iodine-doped 2H-MoS₂ (P63/mmc) at a doping level of 3.7×10²⁰ atoms/cm³ (1% S-site substitution), bulk layered crystal, periodic array of neutral dopants, at the undoped r2SCAN+rVV10 lattice | r²SCAN+rVV10 (remark: not checked against measurements) | mean linear eigenstrain of the cell: 0.217 % | relative change in lattice parameter c on relaxing the cell: 0.458 % | strain ⊥ c expected on cell optimisation: 0.096 % | relative change in lattice parameter per unit dopant concentration: 5.88 Å^3 | computed lattice-strain contribution to the doping-induced band gap change: 0.023 eV
ZnO (space group P63mc) doped with 2.6×10²¹ cm⁻³ Tl (6.25% of the Zn sublattice), periodic array of neutral dopants, at the undoped r2SCAN lattice | DFT (r2SCAN) (remark: not checked against measurements) | mean linear eigenstrain of the cell: 1.074 % | relative change in lattice parameter c on relaxing the cell: 1.410 % | strain ⊥ c expected on cell optimisation: 0.906 % | relative change in lattice parameter per unit dopant concentration: 4.06 Å^3 | computed lattice-strain contribution to the doping-induced band gap change: -0.054 eV
HfS₂, P-3m1 phase, with 11.1% of Hf replaced by V (1.7 × 10^21 cm^-3), bulk layered crystal, periodic array of neutral dopants, at the undoped r2SCAN+rVV10 lattice | r²SCAN+rVV10 (remark: not checked against measurements) | mean linear eigenstrain of the cell: -0.669 % | relative change in lattice parameter c on relaxing the cell: -0.397 % | strain ⊥ c expected on cell optimisation: -0.805 % | relative change in lattice parameter per unit dopant concentration: -4.04 Å^3 | computed lattice-strain contribution to the doping-induced band gap change: -0.073 eV
GaAs (F-43m) with P on 6.25% of the As sites (1.4×10²¹ cm⁻³), periodic array of neutral dopants, at the undoped r2SCAN lattice | DFT (r2SCAN) | mean linear eigenstrain of the cell: -0.247 % | relative change in lattice parameter per unit dopant concentration: -1.80 Å^3